Q: What does RPBE//r2SCAN+rVV10 give for the etch step (*Ge)(*GeH)2GeH + HCl(g) → (*GeH)2GeHCl + *GeH (HCl breaking the Ge-Ge back bond) on hydrogen-terminated germanium (110) with one Ge-H bond per top-layer atom (in-plane cell area of 1.36 nm²) (remark: r2SCAN+rVV10 missed its lab check on barriers)?
A: The activation energy Ea with respect to the adsorbed reactant state is 2.12 eV, the E(TS) − E(separated reactants) is 2.17 eV, the Ea,rev is 1.92 eV and the overall activation energy (maximum energy increase from any state to any subsequent state) is 2.17 eV.

Task: estimate the HSE06-D3(BJ)//r2SCAN+rVV10 result for the reaction O-Al(OH)(OiPr)* + H2O → O-Al(OH)2* + iPrOH (co-reactant's ligand exchange; following O-H* + AlMe2(OiPr) → O-AlMe(OiPr)* + CH4 and then O-AlMe(OiPr)* + H2O → O-Al(OH)(OiPr)* + CH4; the grafted Al is bonded to one O and one OH of the surface) on α-cristobalite SiO2(101) surface with 4.9 single silanol groups/nm² (simulation cell of area 1.63 nm²) (remark: r2SCAN+rVV10 missed its lab check on barriers).
Answer: reaction barrier with respect to the adsorbed initial state 0.35 eV, ΔE‡ relative to separated reactants -0.62 eV, reverse activation energy relative to the adsorbed products 0.14 eV and overall ΔE‡ including the desorption step (greatest rise from any state to any that follows it) 1.15 eV